Simulation summary

We ran binary-encounter-Bethe (BEB) theory on Hartree-Fock orbitals with an ωB97M-V threshold on gaseous SiH2(thf) (name: dihydrido(tetrahydrofuran)silicon) (remark: not checked against measurements) and found that its electron-impact ionization rate coefficient (Maxwellian electrons, kT = 2 eV) is 1.2e-15 m³/s, its electron-impact ionization rate coefficient (Maxwellian electrons, kT = 3 eV) is 6.2e-15 m³/s, its electron-impact ionization rate coefficient (Maxwellian electrons, kT = 5 eV) is 2.9e-14 m³/s and its electron-impact ionization rate coefficient (Maxwellian electrons, kT = 10 eV) is 1.2e-13 m³/s.
When zirconium-doped In2O3 (Ia-3) with [Zr_In] = 1.9×10²¹ cm⁻³ (6.25% of that sublattice) (periodic array of neutral dopants, site beside 6 O, at the undoped r2SCAN lattice, site symmetry 2, no spin-orbit coupling) is calculated with HSE06 on r2SCAN geometries (remark: this method missed its lab check; another form is close in energy, and other methods may prefer it), the rise of the absorption edge (undoped host with as many electrons in rigid bands) is 1.735 eV, the optical effective mass (undoped host with as many electrons in rigid bands) is 0.440 m_e and the unscreened plasma energy (undoped host with as many electrons in rigid bands) is 2.45 eV.
We ran ωB97M-V without VV10//ωB97X-D3(BJ) on gaseous ZrCpBr2 (name: dibromo(cyclopentadienyl)zirconium) (remark: not checked against measurements) and found that its mean static electronic polarizability is 20.1 Å³.
We ran RPBE on rescaled rev-vdW-DF2 geometries on substitutional C on one Si site 5.3 Å below the Si-terminated ZrSi2(021) surface (axes c < a < b) (remark: the same calculation in rev-vdW-DF2 missed its lab check on pure metals) and found that its substitution energy (C taken from gaseous CH4 minus 2 H2, Si returned to solid Si) is 4.63 eV.
When the asymmetric 40.5° grain boundary (5 -14 3)/(-5 -13 6) (Σ23) in CsCl-type OsAl is calculated with r2SCAN meta-GGA (remark: a lower structure may exist), the excess volume per area is 0.34 Å, the shortest Al-Al distance is 2.41 Å, the shortest Al-Os distance is 2.37 Å and the shortest Os-Os distance is 2.39 Å.
When interstitial O in amorphous In-Ga-Zn oxide (In:Ga:Zn = 2:1:3) (charge -2, as an oxide ion, with O bonded to In at 2.07 Å, In at 2.08 Å, In at 2.21 Å) is calculated with r2SCAN meta-GGA (remark: a learned potential made the glass), the highest harmonic wavenumber of the defect's atoms, with the host held is 627 cm-1 and the Bader charge of that O is -1.29 e.
When Al(acac)Cl* → Al(acac)* + Cl* on the Al/Ni-terminated NiAl(110) surface (acac: acetylacetonate) is calculated with harmonic transition-state theory on optB88-vdW//rev-vdW-DF2 (remark: the same calculation in rev-vdW-DF2 missed its lab check on barriers), the log10 of the forward rate constant in s⁻¹ (200 °C) is 5.3, the log10 of the forward rate constant in s⁻¹ (300 °C) is 6.8, the log10 of the forward rate constant in s⁻¹ (400 °C) is 7.8 and the log10 of the backward rate constant in s⁻¹ (300 °C, per site at unit coverages) is 13.1.
We ran DFT (PBEsol) on the band of the antisymmetric deformation of SiH3 bonded to Si (2 modes per cell) at the reacting site after the step SiH4(g) → SiH3* + H* (at an atom of a step's edge and the lower terrace's nearest (bare Si and bare C); with very narrow terraces) on otherwise H-covered 4H-SiC(000-1) with bilayer steps (2.6 nm² cell) (remark: not checked against measurements; the product may have lower forms) and found that its infrared intensity (per cell, field normal to the surface) is 10 km/mol.
We ran DFT-LDA on orthorhombic Pca2_1 Hf0.5Zr0.5O2 with Al and Sc on 3.12% and 3.12% of the cation sites and compensating V_O on 1.56% of the O sites (stress-free, one quasi-random Hf15Zr15AlScO63 cell) (remark: not checked against measurements) and found that its Hill bulk modulus is 219 GPa and its Hill shear modulus is 105 GPa.
When Heusler LuCu2In (Fm-3m) is calculated with DFT (PBEsol) (remark: not checked against measurements), the ballistic conductance per area (across the (001) plane) is 0.549 ×10¹⁵ S/m², the ballistic conductance per area (across the (110) plane) is 0.557 ×10¹⁵ S/m², the ballistic conductance per area (across the (111) plane) is 0.594 ×10¹⁵ S/m² and the ballistic conductance per area (mean over all planes) is 0.567 ×10¹⁵ S/m².
We ran PBEsol ΔSCF on r2SCAN+rVV10 geometries on a surface Ru atom (bonded to 6 Al and 4 Ru, and to S of the adsorbate; 0.2 Å above the adsorbate-free surface's top heavy atom) beside intact adsorbed thiophene on clean RuAl(110) surface (coverage 1.00 per nm²) (remark: its lab check passed, but had no case like this; its calibration, in a metal, may not carry over; at best metastable, as a reacted form is lower) and found that its core-level Ru 3d5/2 binding energy (from the Fermi level, calibrated to one measured line) is 278.89 eV.
We ran DFT (PBEsol) on the Ge_Al defect in alpha-Al2O3 (R-3c) (charge +1) and found that its distance from Ge to O (the 3 nearest O) is 1.87 Å, its stretching force constant between Ge and O (the 3 nearest O) is 10.6 eV/Å², its distance from Ge to O (the 4th to 6th nearest O) is 1.97 Å and its stretching force constant between Ge and O (the 4th to 6th nearest O) is 4.2 eV/Å².
We ran RPBE on rescaled PBEsol geometries on a free-standing (111) nanofilm (thickness 1.22 nm) of AlCo (Pm-3m) (15 atomic layers, both faces Al-terminated) and found that its density of states at the Fermi level is 0.469 states/(eV atom).
When HfCl4 adsorbed on a full inhibitor layer of 2,2,6,6-tetramethyl-3,5-heptanedione (enol) (bound by Hthd → C11H19O2* + ½ H2; 1.3 per nm²), less one molecule per cell, on bare W(110) (1.48 nm² cell, gas at 10 Pa) is calculated with transition-state theory on optB88-vdW//r2SCAN+rVV10 (remark: not checked against measurements; with estimated vibrations), the log10 of the equilibrium fractional coverage by the intact molecule, ignoring reactions (250 °C) is 0.0.
When a bilayer of MoSSe (S-Mo-Se from the bottom) in AbA CbC stacking (sites lettered from the bottom, anions in capitals) is calculated with optB86b-vdW (remark: not checked against measurements), the electrostatic potential step (vacuum above minus below) is 1375.7 mV, the interlayer shear mode of rigid layers is 14.4 cm-1 and the interlayer breathing mode of rigid layers is 29.8 cm-1.
We ran DD-PBE0 on HSE06 geometries on the Cu_Si defect in diamond cubic Si (charge 0, spin 1/2, about Cs symmetry, nucleus: Si with 4 Si at 2.36 to 2.37 Å, 3.87 Å from the atom with the most spin, mean of 2 alike) (remark: not the lowest state that a search found; not HSE06's ground state; may be spin-contaminated; sensitive to the k-mesh) and found that its net spin on the atom (in its Voronoi cell) is 0.019 electrons.